Crystal & Symmetry & System & Theory & Computed VBM–CBM gap [eV] & observed \\
\hline
Pt4Ni5 & C2/m & spin-paired calculation & DFT-r2SCAN & 0.00 & - \\
LaSn & Cmcm & +4.5% shear, axes [100] and [010] & DFT-HSE06 & 0.00 & - \\
zirconium disulphide & P6_3mc & +1% (0001) biaxial strain & DSH & 2.14 & unstrained ZrS2 (1T, P-3m1): band gap = 1.68 eV \\
C12H12N2Te2 & P-1 & under 3 GPa & HSE06+D3 & 1.95 & - \\